Simulation summary

Formula	Symmetry	Functional	Result
Ag$_3$BiI$_6$	P312	hybrid DFT (HSE06)	calculated energy gap 2.82 eV
Ga$_2$SnSiS$_6$	P1	DFT (r2SCAN)	optical permittivity ε$_{opt}$ 5.83